| Crystal | Symmetry | Theory | Remark | Hole mass (harmonic mean over directions) [m_e] |
|---|---|---|---|---|
| BaSn2Te3 | C2/c | TPSS | doubtful | 0.328 |
| CsHg₂GaSe₄ | I222 | LDA | - | 1.468 |